hexagonal La₅Ge₃ (lanthanum germanide) in No. 193
functional: vdW-DF-cx
spin moment of La: 0.00 μB

tetragonal La₅Si₃ (lanthanum silicide) in No. 140
functional: BEEF-vdW
spin moment of La: 0.00 μB

double hexagonal close-packed La
functional: AM05
spin moment of La: 0.00 μB

C15 LaRu2 in Fd-3m
functional: r2SCAN0
spin moment of La: 0.30 μB
spin moment of Ru: 1.45 μB